Calculated properties

We ran r2SCAN + Boltzmann transport with a constant relaxation time on cubic HgSr in Pm-3m, cubic (r2SCAN structure) (remark: this method missed its lab check on Hall coefficients for a constant mean free path) and found that its ordinary weak-field Hall coefficient at 295 K (negative if electron-like) is 0.057 ×10⁻¹⁰ m³/C. When [Cu(C3H10N2)(H2O)]⁺ in aqueous solution (distorted trigonal planar, singlet, ligand bound by 2 amine N; ligand, in any protonation state: 1,3-diaminopropane) is calculated with B3LYP-D4/C-PCM with no outer waters, the bond length from Cu to the ligand's amine N is 2.052 Å and the bond length from Cu to water is 2.045 Å. When interstitial H near the interface of amorphous Al2O3 on amorphous In3GaZn2O8 (3.6 Å into the amorphous In3GaZn2O8 from interface 2, bonded to 1 O at charge +1, bonded to 1 In + 1 Zn at charge -1) is calculated with HSE (remark: one site in one model; one charge is only metastable; the glass itself may hold the carrier; this method missed its lab check), the transition level above valence band of amorphous In3GaZn2O8 (+1/-1) is 2.95 eV, the transition level below conduction band of amorphous In3GaZn2O8 (+1/-1) is -0.69 eV, the transition level above valence band of amorphous Al2O3 (+1/-1) is 3.44 eV and the transition level below conduction band of amorphous Al2O3 (+1/-1) is 2.00 eV. We ran HSE on a substitutional N impurity at the O site next to a substitutional F impurity at the O site (N_O–F_O) in rutile GeO2 in P42/mnm, tetragonal (in its lowest form at each charge) (remark: not checked against measurements) and found that its relaxation volume (charge +1, Fermi level at the valence band top) is 3.8 Å³ and its relaxation volume (charge +1, Fermi level at the conduction band bottom) is 12.3 Å³. We ran TASK on indium-vacancy–hydrogen complex near the interface of an amorphous HfO2 film on amorphous In2O3 (3.0 Å into the amorphous In2O3 from interface 1) (remark: one site in one model; the glass itself may hold the carrier; includes a wider rearrangement of the stack; a broken-symmetry spin state; its depth differs with its charge; the same calculation in HSE06 missed its lab check) and found that its transition level above valence band of amorphous In2O3 (+3/0) is 0.04 eV. We ran DD-PBE0 on HSE06 geometries on Cr on Ga's site in InGaZnO4 in P2/m (Ga and Zn ordered in rows, charge 0, spin 3/2, about Cs symmetry, nucleus: O with 1 Cr at 1.90 Å, 2 Zn at 1.98 Å and 1 Ga at 2.14 Å, 1.9 Å from the atom with the most spin) and found that its isotropic ¹⁷O hyperfine coupling a is 2.79 MHz, its axial ¹⁷O hyperfine coupling b (A∥ = a + 2b) is 2.98 MHz, its quadrupole coupling eQVzz/h of ¹⁷O is -2.39 MHz and its net spin on the atom (in its Voronoi cell) is 0.026 electrons. When one Au atom on a free-standing h-BN sheet, one layer thick, with a 21.8° grain boundary built from 5-7 dislocation cores with N-N bonds (at the transition state for passing through) is calculated with r2SCAN+rVV10, the deformation energy of the sheet is 7.09 eV. When a N-vacancy complex (V_Si–N_Si) in diamond cubic Si in Fd-3m, cubic (charge 0, spin 1/2, about Cs symmetry, nucleus: Si with 3 Si at 2.36 to 2.48 Å, 3.65 Å from the atom with the most spin, mean of 2 alike) is calculated with PBEsol on HSE06 geometries, the net spin on the atom (in its Voronoi cell) is 0.036 electrons. We ran r²SCAN on polar orthorhombic ZrO2 (space group 29) with cation-site Y at 6.25% and compensating O vacancies on 1.56% of the O sublattice ((111) film at +2% biaxial strain, one quasi-random Zr30Y2O63 cell, single domain, axis 1 the long one and 3 along the polarization as counted from fluorite) (remark: not checked against measurements) and found that its piezoelectric constant e33 is -1.43 C/m², its piezoelectric constant e31 is -2.73 C/m², its piezoelectric constant e32 is -2.23 C/m², its piezoelectric constant e15 is -0.39 C/m² and its piezoelectric constant e24 is 0.76 C/m². When a proton attached to N at the 180° (21-30) domain boundary in wurtzite-type AlN (an IDB* with a kink every 2½ cells, whose step moves those kinks, charge +1, one defect per 82 Å² of wall) is calculated with LDA on r2SCAN+rVV10 geometries (remark: not checked against measurements), the barrier for the same area of wall without the defect is 0.976 eV. When the dissociation of adsorbed RhCl(PF3) into adsorbed Rh(PF3) and Cl on Rh(111) is calculated with rev-vdW-DF2 (remark: this method missed its lab check), the activation barrier from the adsorbed reactant is 0.38 eV. When a C atom (in C2H6Al; bonded to 3 H and Al) of reacted AlMe3 (split into C2H6Al (on Hf and O) and CH3 (on Hf)) on bare m-HfO2(001) surface (coverage 0.95 per nm²) is calculated with HSE06 ΔSCF on r2SCAN+rVV10 geometries (remark: its lab check passed, but had no case like this; the surface is metastable, as it has a lower form; other products may be lower), the core-level C 1s binding energy (from the vacuum level of the adsorbate-free surface, calibrated to one measured line) is 288.98 eV. We ran LC-ωPBE-D3(BJ)/SMD//B3LYP-D4 with no outer waters on the aqueous half-reaction [Cu(OH)3(H2O)] + H2O + H⁺ + e⁻ ⇌ [Cu(OH)2(H2O)3] (remark: the same calculation in ωB97M-V/SMD missed its lab check; the method's mean absolute error on like measurements is 0.44 V) and found that its standard reduction potential vs SHE is 1.97 V. When [PtCl(H2O)3]⁺ in aqueous solution (square planar, singlet) is calculated with ωB97M-V/SMD//B3LYP-D4 with no outer waters, the intrinsic atomic orbital charge on Pt is 0.84 e, the intrinsic atomic orbital charge on the Cl ligand is -0.54 e, the mean intrinsic atomic orbital charge per water ligand is 0.23 e and the intrinsic atomic orbital charge on the most positive H is 0.458 e. We ran B2GP-PLYP-D3(BJ)//ωB97X-D3(BJ) on the vapor-phase elimination of atomic F from SiF2Br to give SiFBr (remark: not checked against measurements) and found that its bond dissociation energy at 0 K is 4.61 eV. When V_Si near the fully strained Si0.5Ge0.5/Si(001) heterointerface (4.9 Å into the Si0.5Ge0.5 from interface 1, at a site bonded to 2 Ge + 2 Si) is calculated with HISS (remark: one site in one model; the same calculation in HSE06 missed its lab check), the transition level above valence band of Si0.5Ge0.5 (0/-1) is 0.52 eV and the transition level above valence band of Si0.5Ge0.5 (-1/-2) is 0.85 eV. We ran r²SCAN on Co occupying Al sites at the coincidence-lattice interface of CoAl(110) against Si-terminated SiC(111) of the 3C polytype (one antisite atom per 0.90 nm², matched at 8:11 surface cells, rotated by 12.4°, SiC strained by 3.1% and -3.3%) (remark: not checked against measurements; an idealized interface, with no sites tried inside the SiC; the host has moments that may be an artifact; the interface was relaxed in a higher electronic state) and found that its segregation energy from a substitutional site in bulk CoAl (negative if bound) (most stable site) is -0.90 eV. We ran r2SCAN+rVV10 on a superlattice of alternating rutile TiO2 and ZrO2 layers in the (100) orientation (3 and 1 cation planes in turn, stress-free, space group P2) (remark: not checked against measurements) and found that its share of O in the valence band edge is 0.98, its share of Ti in the conduction band edge is 0.92 and its share of O in the conduction band edge is 0.05. We ran LAK on r2SCAN geometries on an O atom (bonded to 1 In, 1 Ga and 2 Zn; 2.79 Å from the defect) at an O vacancy (charge 0; the missing O was bonded to 3 Ga; nearest metals Ga at 1.6 Å, Ga at 1.8 Å, Ga at 2.4 Å, Zn at 2.7 Å and Ga at 3.5 Å) in amorphous 1:2:1 indium-gallium-zinc oxide (remark: such values missed their lab check; a learned potential made the glass) and found that its quadrupole coupling C_Q of ¹⁷O is -3.47 MHz. When adsorbed H2 on Mo(110) with preadsorbed Cl at 8.9 atoms/nm² (1.12 nm² cell) is calculated with optB88-vdW//rev-vdW-DF2 (remark: the same calculation in rev-vdW-DF2 missed its lab check on clean surfaces; it may split as it lands; it binds differently on the clean surface), the change in adsorption energy from the clean surface (positive if weaker) is 0.29 eV. When As on Ga's site near the interface of Al2O3 on As-terminated In0.5Ga0.5As(001) (2.2 Å into the In0.5Ga0.5As from interface 2, the lower As-terminated (001) face of In0.5Ga0.5As against Al2O3, at a site bonded to 4 As) is calculated with r²SCAN (remark: one site in one model; one charge is only metastable; includes a wider rearrangement of the stack; the same calculation in HSE06 missed its lab check), the transition level above valence band of In0.5Ga0.5As (+2/+1) is -0.02 eV. When the gas-phase dissociation WF5(NH2) → WF5 + NH2 is calculated with ωB97M-V//ωB97X-D3(BJ) (remark: not checked against measurements), the bond dissociation energy at 0 K is 3.23 eV. We ran HISS + transition-state theory with r2SCAN prefactors on H interstitial in amorphous In-Ga-Zn-O (In:Ga:Zn = 3:1:2) (168-atom sample no. 2) (remark: a learned potential made the glass; the activation energy is too high, to judge by measurements; the highest saddle's energy is only estimated) and found that its log10 of the defect's diffusivity in cm²/s (charge +1, at 100 °C) is -20.7, its log10 of the defect's diffusivity in cm²/s (charge +1, at 200 °C) is -16.6, its log10 of the defect's diffusivity in cm²/s (charge +1, at 300 °C) is -13.9 and its log10 of the defect's diffusivity in cm²/s (charge +1, at 400 °C) is -12.0. When Y,Ta-codoped polar orthorhombic ZrO2 (Pca2₁) with 6.25% Y and 6.25% Ta on the cation sites ((001) film at -2% biaxial strain, one quasi-random Zr28Y2Ta2O64 cell, uniform polarization reversal with the polar and spacer layers swapping roles) is calculated with r2SCAN+rVV10, the mean travel of the anions relative to the cations is 0.605 Å and the effective charge of an anion over its travel is -2.05 e.